formula  case  theory  remark  result
interstitial H near the interface of pseudomorphic Si on Si0.75Ge0.25(001)  1.3 Å into the Si from interface 1, bonded to 2 Si at charge +1, bonded to 1 Si at charge -1  HSE06  one site in one model  net spin polarization N↑ − N↓ in charge state -1 0.00 μ_B; nearest-neighbour distance of the H atom (H–Si), q = -1 1.698 Å; Q(H) from IAO analysis, charge state -1 -0.24 e
an O vacancy near the interface of monoclinic HfO2(001) on amorphous SiO2  0.6 Å into the amorphous SiO2 from interface 2, at a site bonded to 1 Hf + 1 Si  HSE06  one site in one model  net spin polarization N↑ − N↓ in charge state -1 1 μ_B; minimum Si-Hf distance across the vacancy (q = -1) 2.86 Å; maximum Hirshfeld spin moment on a single atom (Hf), charge state -1 0.37 μ_B
interstitial H near the interface of amorphous HfO2 on amorphous In3GaZn2O8  6.2 Å into the amorphous HfO2 from interface 2, bonded to 1 O at charge +1, bonded to 3 Hf at charge -1  HSE06  one site in one model  net spin polarization N↑ − N↓ in charge state +1 0.00 μ_B; nearest-neighbour distance of the H atom (H–O), q = +1 0.988 Å; Q(H) from IAO analysis, charge state +1 0.36 e
V_O–2H complex near the interface of a-SiO2 on a-InGaZnO4  0.7 Å into the a-InGaZnO4 from interface 2  HSE06  one site in one model  net spin polarization N↑ − N↓ in charge state +2 0.00 μ_B
V_Pt defect in a suspended 1T-PtSe2 monolayer  -  HSE06  such sites, shapes and spins missed their lab check  total spin magnetisation (q = +1) 1 μ_B; total spin magnetisation (q = 0) 0.0 μ_B; total spin magnetisation (q = -1) 1 μ_B; total spin magnetisation (q = -2) 0.0 μ_B
V_O–2H complex near the interface of a-Al2O3 on a-InGaZnO4  0.6 Å into the a-Al2O3 from interface 1  HSE06  one site in one model  net spin polarization N↑ − N↓ in charge state +2 0.00 μ_B
Nb on W's site in free-standing monolayer WS2 (2H) under 4% biaxial tension  -  HSE06  such sites, shapes and spins missed their lab check  total spin magnetisation (q = +1) 0.0 μ_B; d_min(Nb–S) in charge state +1 2.48 Å; Bader charge of the Nb atom in charge state +1 1.74 e; total spin magnetisation (q = 0) 1 μ_B; d_min(Nb–S) in charge state 0 2.48 Å; Bader charge of the Nb atom in charge state 0 1.73 e
In on As's site near the interface of Al2O3 on In-terminated InAs(001)  5.1 Å into the InAs from interface 1, the upper cation-terminated (001) face of InAs against Al2O3, at a site bonded to 4 In  HSE06  one site in one model  net spin polarization N↑ − N↓ in charge state -1 1 μ_B; distance from the In atom to its nearest bonded neighbour, In, charge state -1 2.702 Å; Q(In) from IAO analysis, charge state -1 -0.27 e; maximum Hirshfeld spin moment on a single atom (In), charge state -1 0.23 μ_B
Sn_S in free-standing puckered monolayer SnS  -  HSE06  such sites, shapes and spins missed their lab check  total spin magnetisation (q = +2) 0.0 μ_B; total spin magnetisation (q = +1) 1 μ_B; total spin magnetisation (q = 0) 0.0 μ_B; total spin magnetisation (q = -1) 1 μ_B; total spin magnetisation (q = -2) 0.0 μ_B
neighbouring Sn_B + V_N pair in unsupported monolayer h-BN  -  HSE06  such sites, shapes and spins missed their lab check  total spin magnetisation (q = -1) 1 μ_B; d_min(Sn–N) in charge state -1 2.11 Å; Bader charge of the Sn atom in charge state -1 0.91 e
an O vacancy with added N near the interface of amorphous Al2O3 on bixbyite In2O3(001)  1.2 Å into the amorphous Al2O3 from interface 1  HSE06  one site in one model  net spin polarization N↑ − N↓ in charge state 0 1 μ_B; nearest-neighbour distance of the N atom (N–Al), q = 0 1.88 Å; Q(N) from IAO analysis, charge state 0 -0.74 e; maximum Hirshfeld spin moment on a single atom (N), charge state 0 0.79 μ_B
Si vacancy near the interface of SiO2 on Si(001) under 1.5% biaxial compression  Si side of interface 1, 7.7 Å in, site bound to 4 Si  HSE06  one site in one model  net spin polarization N↑ − N↓ in charge state -1 1 μ_B; shortest distance between Si atoms on opposite sides of the vacancy, charge state -1 2.58 Å; maximum Hirshfeld spin moment on a single atom (Si), charge state -1 0.18 μ_B